First-principles data

Crystal & System & Functional & Bond length from Ti to the ligand's sulfuryl O [Å] & Shortest bond length from Ti to hydroxide [Å] & Longest bond length from Ti to hydroxide [Å] & Shortest bond length from Ti to water [Å] & Longest bond length from Ti to water [Å] \\
\hline
aqueous-phase [Ti(CH$_3$O$_3$S)(OH)$_3$(H$_2$O)$_2$] & distorted octahedral, singlet, ligand bound by 1 sulfuryl O; ligand, in any protonation state: methanesulfonate & B3LYP-D4/C-PCM with no outer waters & 2.106 & 1.816 & 1.837 & 2.211 & 2.227 \\